Q: What does DFT (PBEsol) give for the MgZnNF(11-20) surface (P-6m2) (film thickness 7.0 Å)?
A: The electron affinity is 3.18 eV.

Q: What does DFT (PBE) give for a sheet of GeBiSbTe4 (R3m) (1 layer) (remark: doubtful)?
A: The electron affinity is 4.81 eV.

Q: What does PBE+D3(BJ) give for a 2D slab of gallium(II) sulfide (P-6m2) (4L)?
A: The electron affinity is 3.98 eV.

Task: estimate the PBE+D3 result for a film with its surfaces parallel to the (001) planes of silica (thickness ~7 Å, S replacing the outermost O atoms).
Answer: electron affinity 4.18 eV

Q: What does PBE+D3(BJ) give for a sheet of SnGeSe4 (C2/m) (3 layers)?
A: The electron affinity is 5.56 eV.

Q: What does DFT-LDA give for the Ruddlesden-Popper Ba2ZrS4(1 0 0) surface (film thickness 12.3 Å)?
A: The electron affinity is 3.95 eV.

Task: estimate the DFT-LDA result for the GaInAlN3(1 0 0) surface (C2/m) (film thickness 22.5 Å).
Answer: electron affinity 6.75 eV

As measured, ZnS (zincblende, F-43m) has an electron affinity of 3.9 eV.
Q: What does WC give for the wurtzite zinc sulfide(10-10) surface (film thickness 6.6 Å)?
A: The electron affinity is 3.47 eV.

Q: What does r2SCAN meta-GGA give for the (110) surface of Cs2NaInCl6 (Fm-3m) (7.4 Å film)?
A: The electron affinity is 3.29 eV.

Experiment gives InSb (F-43m) an electron affinity of 4.4 eV.
Q: What does PW91 give for the wurtzite indium antimonide(10-10) surface (film thickness 15.9 Å)?
A: The electron affinity is 3.94 eV.

Q: What does PBE+D3(BJ) give for the (010) surface of InGa2Al2As5 (Cm) (4.1 Å film)?
A: The electron affinity is 3.63 eV.

Experiment gives MgO (Fm-3m) an electron affinity of 1 eV.
Task: estimate the HSE06 hybrid DFT result for the wurtzite magnesium oxide(10-10) surface (P6_3mc) (film thickness 11.4 Å).
Answer: electron affinity 2.19 eV

Q: What does DFT (PBE) give for the (010) surface of M'-YTaO4 (P2/c) (11.1 Å film)?
A: The electron affinity is 3.35 eV.

Task: estimate the DFT (PBE) result for the (1 0 1) face of cooperite (platinum(II) sulfide) (film thickness 9.2 Å).
Answer: electron affinity 5.13 eV

Q: What does DFT (PBE) give for a sheet of SnSb2Te4?
A: The electron affinity is 4.34 eV.

Task: estimate the DFT (PBE) result for the YLuN2(1 1 0) surface (P4/mmm) (film thickness 9.5 Å).
Answer: electron affinity 2.90 eV